DFT results

1. ordered Hf₀.₅Zr₀.₅O₂ [Cmmm], hydrogen at an interstitial site: DD-RSH-CAM (remark: this charge state isn't settled) nearest-neighbor H-Hf distance (charge state -2) 1.95 Å, nearest-neighbor H-Hf distance (charge state -3) 2.04 Å